hybrid DFT (HSE06) predicts that LuMnRuSi2 (I-4m2, tetragonal) has a V/N of 16.0 Å³ per atom.
DFT-PBEsol gives a (110)-oriented surface of CoNiCuAl (F-43m, cubic) (slab thickness = 7.9 Å) a magnetic moment per atom of 0.14 μB/atom.